Computed values

[B2GP-PLYP-D3(BJ)//ωB97X-D3(BJ)] gas-phase dissociation ZrF4(NMe3) → ZrF3(NMe3) + F (remark: not checked against measurements): bond dissociation energy at 0 K = 6.80 eV